Computed values

SCAN+rVV10 gives neutral argon at an interstitial site in RbHgBiBr6 (space group P312) (relative to the pure elements, supercell of 27 atoms) (remark: doubtful: it includes the strain energy of another functional's geometry) an E_f of 0.25 eV.